{"formula": "SrTi4O8", "sg": "R-3m", "case": "Zr substituting for Ti (site 1 of 2), 1 in 8", "xc": "hybrid DFT (HSE06)", "substitution energy E_sub [eV]": -0.21}
{"formula": "MgTe", "sg": "R-3m", "case": "Cd substituting for Mg, 1 in 14", "xc": "PET-OMat-S+D3(BJ) (machine-learned potential)", "substitution energy E_sub [eV]": 0.93}
{"formula": "Ta₄VMoC₄", "sg": "P1̄, no. 2", "case": "Sc_Ta center (site 2 of 2), 1 in 12", "xc": "r²SCAN+SOC", "remark": "doubtful: it includes the strain energy of another functional's geometry", "substitution energy E_sub [eV]": -0.29}
{"formula": "Mg₂Hf₂Pt₃", "sg": "R3̄m, no. 166", "case": "Ta_Hf center, 1 in 8", "xc": "r²SCAN+D3(BJ)-ATM", "substitution energy E_sub [eV]": 1.60}
{"formula": "Sr₂Ga₂Al", "sg": "C2/m, no. 12", "case": "Ge_Ga center (9-fold site), 1 in 12", "xc": "PET-OMat-S (machine-learned potential)", "substitution energy E_sub [eV]": -0.54}
{"formula": "CaYSe2", "sg": "P4/mmm", "case": "Pb substituting for Ca, 1 in 8", "xc": "DFT-PBEsol", "substitution energy E_sub [eV]": 3.67}
{"formula": "Hf₂TiV₂S₁₀", "sg": "P3̄m1, no. 164", "case": "Nb_V center, 1 in 6", "xc": "r²SCAN+rVV10", "substitution energy E_sub [eV]": -0.90}
{"formula": "Hf₂Nb₂TiC₅", "sg": "R3m, no. 160", "case": "Ta_Ti center, 1 in 4", "xc": "MACE-MPA-0 (machine-learned potential)", "substitution energy E_sub [eV]": 0.02}
{"formula": "TiCoSi", "sg": "P6̄2m, no. 189", "case": "Pt_Si center (next to 3 Co and 6 Ti), 1 in 9", "xc": "r²SCAN+SOC", "remark": "doubtful: it includes the strain energy of another functional's geometry", "substitution energy E_sub [eV]": 1.42}
{"formula": "Magnéli phase Ti₅O₉", "case": "Mg_Ti center (site 1 of 6), 1 in 10", "xc": "hybrid DFT (HSE06)", "remark": "doubtful: it includes the strain energy of another functional's geometry", "substitution energy E_sub [eV]": 0.18}
{"formula": "Ti₄CoCu₃", "sg": "P4mm, no. 99", "case": "Cd_Cu center (next to 2 Co, 6 Cu and 6 Ti), 1 in 12", "xc": "DFT-PBEsol", "substitution energy E_sub [eV]": 0.54}
{"formula": "SrScAgTe₃", "sg": "P2₁/m, no. 11", "case": "Mg_Ag center, 1 in 4", "xc": "r²SCAN+D3(BJ)", "substitution energy E_sub [eV]": -0.51}